Calculated properties

Within mTASK, Ca2CdZnTe2Se2 in Pmm2 is found to have an average electron effective mass of 0.28 m₀.
Ag2CuSbS4 in I-42m was studied in WC, where its volume equals 22.1 A^3/atom.